Simulation summary

GGA-PBEsol run on MgPb3S4 (space group Amm2) finished: formation energy = -0.7 eV per atom
r2SCAN+SOC run on PtMgZnSb (space group F-43m) finished: formation energy = -0.2 eV per atom
OFR2 run on Si3Ge5 (space group Pmm2) finished: formation energy = 0.0 eV per atom
HSE run on TiO2 (space group I4/mmm) finished: formation energy = -3.2 eV per atom; vs observed: TiO2 (phase not stated): formation enthalpy = -944.7 kJ/mol (298 K)
GGA-PBEsol run on SnInAg6 (space group Fm-3m) finished: formation energy = 0.0 eV per atom
WC run on Al3PAsSb (space group C222) (remark: doubtful: it includes the strain energy of another functional's geometry) finished: formation energy = -0.4 eV per atom
HSE run on Pb4O2F2IBr (space group Cmm2) finished: formation energy = -1.5 eV per atom
r2SCAN+rVV10 run on AgBaNaGeSe4 (space group I-4) finished: formation energy = -1.1 eV per atom
SevenNet-0 (machine-learned potential) run on PtNa2Se2 (space group Cmc21) finished: formation energy = -0.8 eV per atom
HSE run on GaPd6Y (space group P4/mmm) (remark: doubtful: it includes the strain energy of another functional's geometry) finished: formation energy = -0.8 eV per atom
GGA-PBEsol run on PbGe6Si (space group P3m1) finished: formation energy = 0.1 eV per atom
rev-vdW-DF2 run on Sn2CdSe2Te (space group P3m1) finished: formation energy = -0.4 eV per atom
DFT-LDA run on LiHfPdGa (space group F-43m) finished: formation energy = -0.7 eV per atom
GGA-PBEsol run on Mg4SrGe3 (space group P4/mmm) finished: formation energy = -0.4 eV per atom
RPA@r2SCAN run on ZnIrLa (space group P-6m2) finished: formation energy = -0.5 eV per atom
SevenNet-l3i5 (machine-learned potential) run on Ga4NP2Bi (space group R3m) (remark: doubtful: it relaxed to a cell whose proportions differ from the given one's by over 8%) finished: formation energy = -0.1 eV per atom
GGA-PBEsol run on ZnMgSrSi2 (space group I-4m2) finished: formation energy = -0.3 eV per atom
PET-OMAD-S (machine-learned potential) run on Ga4Ca2Sr (space group Immm) finished: formation energy = -0.5 eV per atom
HSE run on Pt5Cr (space group P-62m) (remark: not the ground state) finished: formation energy = -0.2 eV per atom
MACE-MPA-0 (machine-learned potential) run on CuNiHf (space group I4mm) finished: formation energy = -0.4 eV per atom
BLYP run on In2GeTe (space group I-42d) (remark: doubtful: it includes the strain energy of another functional's geometry) finished: formation energy = -0.2 eV per atom
HSE run on Cu5Zr (space group P6/mmm) finished: formation energy = 0.0 eV per atom
MS2 run on ZnAl2Se4 (space group I-42m) (remark: doubtful: it includes the strain energy of another functional's geometry) finished: formation energy = -0.9 eV per atom
RPA@r2SCAN run on AuTa (space group P4/nmm) finished: formation energy = -0.1 eV per atom